Calculated properties

Within r2SCAN, RbCN₃O₆ (P2₁/c, no. 14) is found to have a CBM effective mass of 20.00 m_e.
BaMn2FeSi2O9 (C2) was studied in r2SCAN+U, where its CBM effective mass equals 4.50 m_e.
Within r2SCAN, Na₂CsBO₃ (Pmmn, no. 59) is found to have a CBM effective mass of 0.43 m_e.
C₆H₃Cl₂OTl (P2₁/c, no. 14) was studied in r2SCAN+rVV10, where its CBM effective mass equals 2.00 m_e.